Ag4Al3GaTe8 [P1] by r²SCAN-L (remark: doubtful: it includes the strain energy of another functional's geometry) → ΔE_mix vs. P21/c AgGaTe2 and P21/c AgAlTe2 0.598 meV/atom